wurtzite gallium nitride, complex of aluminum replacing gallium and interstitial nitrogen, charge +3, C3v symmetry, local vibrational mode: the 2nd highest of 6, 2-fold degenerate by r2SCAN (remark: may lie within the host's longitudinal optical band) → harmonic wavenumber 771 cm^-1, harmonic frequency calculated in the 72-atom host supercell with one k-point 784 cm^-1
hydroxylated α-cristobalite SiO2(101) (single silanols, 4.9 OH/nm²), band of the Si-O stretch of OH bonded to Si (mixed with the motion of the slab's own bonds; the higher in wavenumber of 2 such; 2 modes per cell) at the reacting site before the step O-HfCl3* + N2H4 → O-HfCl2(NHNH2)* + HCl (earlier: HfCl4 binds at O-H and loses Cl as HCl), 1.6 nm² cell by r2SCAN+rVV10 (remark: such values missed their lab check in r2SCAN+rVV10) → intensity-weighted centroid of the harmonic frequencies 983 cm^-1, harmonic wavenumber with deuterium substituted for hydrogen 959 cm^-1